{"formula": "bilayer of BiTeCl (Te-Bi-Cl from the bottom) on BiTeCl (Cl-Bi-Te from the bottom) midway between AcB CaB and AcB AbC stacking", "case": "stacking listed bottom to top, anions in uppercase", "xc": "HSE06-D3(BJ) on r2SCAN+rVV10 geometries", "remark": "not checked against measurements; sensitive to the layer spacing, which this method didn't relax", "energy relative to AcB CaB stacking [meV per unit cell]": 38.95}